DFT results

[transition-state theory on ωB97M-V//PBE0-D3(BJ)] gas-phase reaction Bi(OtBu)3 → Bi(OH)(OtBu)2 + Me2C=CH2 (remark: not checked against measurements): log10 of the high-pressure-limit rate constant in s⁻¹ at 200 °C = -12.2, log10 of the high-pressure-limit rate constant in s⁻¹ at 300 °C = -7.6, log10 of the high-pressure-limit rate constant in s⁻¹ at 400 °C = -4.4
[BEEF-vdW on rev-vdW-DF2 geometries] clean α-Al2O3(0001) surface, ordered monolayer of the amine C10H6F17N (R-NH2 → RNH2*, R = 1H,1H,2H,2H-perfluorodecyl), 3.41 molecules per nm², 2 per cell (remark: this kind of calculation missed its lab check; such changes were mostly too negative): ΔΦ (vacuum level shift, no band bending) = -1.08 eV